When CoKO$_{2}$ (space group No. 67) (+2% biaxial strain in the (110) plane) is calculated with GGA-PBEsol (remark: doubtful), the reciprocal of the direction-averaged inverse hole effective mass is 1.044 m0.
When Al$_{2}$CaHfO$_{6}$ (space group No. 44) (+2.4% uniaxial strain along [100], other dimensions held) is calculated with GGA-PBEsol, the reciprocal of the direction-averaged inverse hole effective mass is 1.232 m0, the total energy per atom referenced to zero strain is 5.147 meV per atom and the uniaxial normal stress (compression negative) is 7.275 GPa.
We ran GLLB-SC on GeO$_{6}$Si$_{2}$ (space group No. 5) (+2.4% biaxial strain in the (001) plane, other dimensions held) (remark: doubtful) and found that its reciprocal of the direction-averaged inverse hole effective mass is 4.012 m0.
When GaPSe$_{4}$ (space group No. 82) (-3.6% biaxial strain in the (001) plane, other dimensions held) is calculated with GLLB-SC (remark: doubtful), the reciprocal of the direction-averaged inverse hole effective mass is 0.662 m0.